Simulation summary

According to PBEsol on rescaled r2SCAN geometries, the substitutional-interstitial Cu-O pair (Cu on the Ru site) in elemental ruthenium [P6₃/mmc, No. 194] (96-site supercell, 1.86 Å apart, sharing no host neighbours, O beside 3 Ru) (remark: not checked against measurements; the interaction reaches far, so further shells and periodic images may matter) has a binding energy of the complex (positive if association is favoured) of 0.204 eV.
At the r2SCAN meta-GGA level, an O atom (neighbours Ga at 1.78 Å (which has 4 O), Zn at 1.89 Å (4 O), Zn at 1.94 Å (4 O); H at 2.30 Å; 2.3 Å from the defect) at interstitial H (charge -1; as H on metal; nearest metals Zn at 1.6 Å, Zn at 1.8 Å, Zn at 2.6 Å, Ga at 2.9 Å and Ga at 3.4 Å) in a-In–Ga–Zn–O with cation ratio In:Ga:Zn = 1:3:6 (remark: such values missed their lab check; a learned potential made the glass; usually not the lowest form at this charge; includes a lasting rearrangement of the glass) shows a nuclear quadrupole coupling constant C_Q of ¹⁷O of 5.37 MHz and an asymmetry parameter of the nuclear quadrupole interaction of 0.42.
At the r2SCAN meta-GGA level, an O atom (bonded to 1 In, 1 Ga and 1 Zn; 3.26 Å from the defect) at an O vacancy with one H 3.9 Å away (charge -1; as H on metal; the missing O was bonded to 1 In and 2 Ga; the metals nearest to the vacant site are In at 1.4 Å, Ga at 1.7 Å, Zn at 2.2 Å, Ga at 2.8 Å and Zn at 3.6 Å) in a-In–Ga–Zn–O with cation ratio In:Ga:Zn = 1:2:1 (remark: such values missed their lab check; a learned potential made the glass; metals trap two of the electrons, and in HSE06 such forms are almost never as stable as charge +1) shows a nuclear quadrupole coupling constant C_Q of ¹⁷O of -3.56 MHz and an asymmetry parameter of the nuclear quadrupole interaction of 0.26.
According to r2SCAN meta-GGA, Zr migration by the interstitial mechanism in hexagonal La2O3 [P-3m1] (path: the lowest for long-range travel within one plane, charge +2) (remark: a rival form or path lies close; the supercell may bias an open shell's anisotropy; not checked against measurements) has a minimum eigenvalue of ΔPij = Pij(saddle) − ⟨Pij(ground state)⟩, averaged over orientations, P being the elastic dipole tensor (positive for expansion) of 0.3 eV, an intermediate principal component of the activation elastic dipole, saddle point minus orientation-averaged ground state (positive if it expands the crystal) of 4.1 eV and a largest eigenvalue of ΔPij = Pij(saddle) − ⟨Pij(ground state)⟩ averaged over orientations (positive for lattice expansion) of 25.0 eV.
At the DD-PBE0 on HSE06 geometries level, Zr substituting for Si neighboring S substituting for O (Zr_Si–S_O) in alpha-quartz silicon(IV) oxide [P3₂21, No. 154] (charge -1, spin 1/2, about C1 symmetry, nucleus: Zr with 3 O at 1.97 to 2.00 Å and 1 S at 2.47 Å, part of the defect and with the most spin) shows a Voronoi spin population of the atom of 0.675 electrons.
At the LC-ωPBE level, a C adatom dangling bond above a second-layer C, backed by three Si, near the SiO₂/4H-SiC interface on the polar faces (0.5 Å into the amorphous SiO2 from interface 1, the Si face, (0001), of 4H-SiC against SiO2, total charge 0, reaction: C• + H2 → C-H + H) (remark: one path at one site in one model; the same calculation in HSE06 missed its lab check) shows a reaction energy at infinite separation of reactants and products of -0.19 eV.
At the PBEsol ΔSCF on r2SCAN+rVV10 geometries level, a C atom (bonded to O and Mo; one of 5 alike) of intact adsorbed Mo(CO)6 on bare GaN(10-10) (coverage 1.01 per nm²) (remark: its lab check passed, but had no case like this; less sure, as electrons probably drifted into a level that the hole pulls down) shows a C 1s binding energy (referenced to the vacuum level of the adsorbate-free surface, calibrated to one measured line) of 291.99 eV.
At the HSE06 hybrid DFT level, Co substituting for B (Co_B) in cubic boron nitride (charge +1, spin 1/2, about Cs symmetry, nucleus: B with 4 N at 1.55 to 1.56 Å, 2.65 Å from the atom with the most spin, mean of 2 alike) (remark: in a test radical the isotropic part was over 25% off the all-electron value) shows an A(¹¹B) principal value (smallest in magnitude) of 5.10 MHz, a principal ¹¹B hyperfine coupling constant with the second-largest absolute value of 5.40 MHz, a ¹¹B principal hyperfine component Azz (largest in magnitude) of 9.32 MHz and a core spin-polarisation contribution to the ¹¹B Fermi contact term of -0.60 MHz.
At the r2SCAN on HSE06 geometries level, Be substituting for Al (Be_Al) in corundum (aluminum(III) oxide) (charge +2, spin 3/2, about C3 symmetry, nucleus: Al with 6 O at 1.83 to 2.00 Å, 1.9 Å from the atom with the most spin, mean of 3 alike) (remark: the isotropic part lacks core polarization) shows an a_iso(²⁷Al) of -7.57 MHz and an axial part b of the aluminum-27 hyperfine interaction (A∥ = A_iso + 2b) of 0.39 MHz.
At the r2SCAN meta-GGA level, a silicon vacancy near the interface between SiO₂ and Si₀.₇₅Ge₀.₂₅(110) strained to the Si lattice (6.5 Å into the Si0.75Ge0.25 from interface 2, at a site bonded to 2 Ge + 2 Si) (remark: one site in one model; the same calculation in HSE06 missed its lab check) shows an E(0/-1) − EV, with EV of Si₀.₇₅Ge₀.₂₅ of 0.35 eV.
At the RPBE ΔSCF on r2SCAN+rVV10 geometries level, a surface Ir atom (bonded to 9 Ir, and to C and Ni of the adsorbate; 0.2 Å above the adsorbate-free surface's top heavy atom; one of 2 alike) beside the adsorbed product of the step Ni(CO)4 → Ni(CO)3* + CO* on bare (111)-oriented iridium surface (coverage 0.98 per nm²) (remark: its lab check passed, but had no case like this; the product may have lower forms) shows an EB(Ir 4f7/2) (EF = 0, calibrated to one experimental line) of 60.84 eV and an iridium 4f7/2 core-electron binding energy shift (ΔCEBE) from the same level in the substrate of 0.03 eV.
At the HSE06 + transition-state theory with a kT/h prefactor level, a Si dangling bond (backed by three Si, a centre of the Pb family) near the interface of SiO₂ on (001)-oriented Si (0.9 Å into the Si from interface 1, total charge 0, reaction: Si• + H2 → Si-H + H) (remark: one path at one site in one model; the released atom ends up bonded, not free; the products have a lower arrangement; this method missed its lab check) shows a log10 kr (s⁻¹, ZPE-corrected, T = 125 °C) of 10.0 and a log10 kr (s⁻¹, ZPE-corrected, T = 400 °C) of 11.4.